First-principles data

BiCrSbO6 (P42nm) / r2SCAN+U / volume 12.2 Å³ per atom
Zr12In3Sb (Pmmm) / r²SCAN / resistivity times mean free path along worst axis 23.7 ×10⁻¹⁶ Ω m² / spin polarisation of current 10 %
CuScSe2 (C2/m) / r²SCAN / bulk over shear modulus 1.82 / longitudinal sound speed 4.48 km/s / transverse sound speed 2.52 km/s / mean sound speed 2.81 km/s / Debye temperature 304 K / minimum lattice thermal conductivity 0.70 W/(m K)
HfVF6 (Fm-3m) / r2SCAN+U / Curie Weiss temperature -15 K
Rb2Pb2S3 (C2/c) / r2SCAN+rVV10 / electrons per atom (filled shells, Rb 4p) 6.0 / band centre from the valence band top (filled shells, Rb 4p) -10.65 eV / electrons per atom (filled shells, Pb 6s) 1.8 / band centre from the valence band top (filled shells, Pb 6s) -6.98 eV / electrons per atom (filled shells, Pb 6p) 1.8 / electrons per atom (filled shells, S 3p) 4.9
Li2SrSnS4 (I-42m) / r²SCAN / bulk modulus 41 GPa
Ni3Ti(PO4)4 (Pm) / r2SCAN+U / field gradient Vzz (Ti) 5.63 ×10²¹ V/m² / field gradient's asymmetry (Ti) 0.66 / quadrupole coupling size (Ti) 33.6 MHz / highest NQR line (Ti) 6.87 MHz
ZrNi9Zn2 (P4/mmm) / r²SCAN / interband ε2 (0.5 eV) 73 / interband ε2 (0.75 eV) 54 / interband ε2 (1 eV) 45 / interband ε2 (1.25 eV) 42 / interband ε2 (1.5 eV) 52 / interband ε2 (2 eV) 24